formula	space group	theory	remark	V/N [Å³ per atom]
GeSc2Ti	Cmcm	GGA-PBEsol	doubtful: it relaxed to a cell whose proportions differ from the given one's by over 8%	18.3